r2SCANh predicts that ordered CdSn$_{0.5}$Ge$_{0.5}$P$_2$ [I-4] has a net moment of 0.0 μB/atom.

DFT-r2SCAN gives MoGe$_2$ [P6$_2$22] a bulk modulus of 178 GPa.

DFT-r2SCAN gives Gd$_5$Ti$_2$TaO$_{14}$ [P1] a lowest optical vibration at Γ of 26 cm⁻¹.

DFT-HSE06 predicts that Zn2Ga2O5 [R3m] has a theoretical least direct gap of 3.00 eV.

r2SCAN+U predicts that Rb$_2$FeGeO$_4$ [I-4] has an energy of formation of -1.9 eV/atom.

r2SCAN+rVV10 predicts that Ba$_2$CdTe$_3$ [Pnma] has a shear modulus of 17 GPa and a Young's modulus of 45 GPa.

PBEsol with the gap of HSE06, with independent particles gives Mg$_2$ZnN$_2$ [I4/mmm] (gap: HSE06, wavelength: 193, period: 100, width: 30, height: 150) a film's refractive index n at 193 nm of 2.25 and a film's extinction coefficient k at 193 nm of 1.21.

DFT-r2SCAN predicts that the (10-14) surface plane of Sc$_2$SiBSe [P6$_3$/mmc] has a work function of 3.8 eV.

DFT-r2SCAN predicts that YMg$_4$Zr$_3$ [Im-3m] has a density of 4.14 g/cm³, an energy above competing phases of 127 meV/atom, a cohesive energy of 3.43 eV/atom and a states at Fermi level of 0.60 per eV per atom.

r2SCAN+U gives Ba$_2$LaFeO$_6$ [Fm-3m] a bulk modulus of 131 GPa.

r2SCAN+U gives F6Li3U [Cmcm, #63] a density of 5.86 g/cm³ and an energy above competing phases of 38 meV/atom.

DFT-r2SCAN gives CaPr$_2$Ni$_2$ [R-3m] a shear modulus of 13 GPa and a Young's modulus of 35 GPa.

DFT-HSE06 gives MgS [P6$_3$/mmc] a lattice thermal conductivity along a at 300 K by the Boltzmann equation in HSE06 of 13.05 W/(m K), a lattice thermal conductivity along b at 300 K by the Boltzmann equation in HSE06 of 13.05 W/(m K), a lattice thermal conductivity along c at 300 K by the Boltzmann equation in HSE06 of 24.20 W/(m K), a free path beyond which half of the heat is carried at 300 K by the Boltzmann equation in HSE06 of 48.1 nm, a mean lattice thermal conductivity with one isotope of each element at 300 K by the Boltzmann equation in HSE06 of 17.10 W/(m K) and a share of the heat-carrying phonons' scattering that is by four-phonon collisions at 300 K by the Boltzmann equation in HSE06 of 12.8 %.

r2SCAN+rVV10 gives IrBe$_4$Al [F-43m] a bulk modulus of 194 GPa.

DFT-r2SCAN predicts that the (111) surface plane of ErHg [Pm-3m] has a surface energy of 1.2 J/m2.

DFT-r2SCAN gives Cu$_3$Ge$_{15}$O$_{26}$ [Pm] a net moment of 0.0 μB/atom.

DFT-r2SCAN gives the (221) surface plane of Os$_2$TiAl [Fm-3m] a surface energy of 3.1 J/m2.

r2SCAN+rVV10 gives BaCdTe$_2$ [P3m1] a static permittivity of 13.

r2SCANh gives ordered Hg$_{0.5}$Zn$_{0.5}$SiAs$_{1.5}$P$_{0.5}$ [Pc] a net moment of 0.0 μB/atom.

r2SCAN+rVV10 predicts that WAsS [R-3m] has a net moment of 0.0 μB/atom.

HSEsol gives Ta2Mo2O11 [P-1] a volume of 14 Å³/atom.

DFT-HSE06 predicts that ZnBe$_4$Te$_4$Se [R3m] has a theoretical band gap of 2.6 eV.

DFT-r2SCAN gives Sc$_3$Hf$_3$Os$_4$Ir$_2$ [P-3m1] a phonon-limited resistivity at 300 K of 2 μΩ cm.

DFT-r2SCAN gives the (221) surface plane of Ba$_3$Al$_7$Si$_{16}$ [P-43n] (remark: perhaps lowered by a distortion) a surface energy of 0.9 J/m2.